Crystal & Space group & Method & Result \\
\hline
monoclinic BaCa$_{2}$O$_{6}$ & C2/c & r²SCAN & net magnetization 0.00 μB per atom \\
monoclinic La$_{2}$Pb$_{4}$SnTe$_{9}$(011) surface & C2/m & r²SCAN+rVV10 & E$_{surf}$ 0.34 J m-2 \\
Zr10InGa3C6Sb & P3m1 & PBEsol & calculated density 6.83 g/cm3; energy above the lowest-energy combination of other phases 45 meV atom⁻¹; D(E$_{F}$) 0.32 per eV per atom \\
hexagonal C$_{6}$CsMo$_{3}$O$_{6}$Ti$_{6}$ & P$\bar{6}$2m & r²SCAN & net magnetization 0.00 μB per atom \\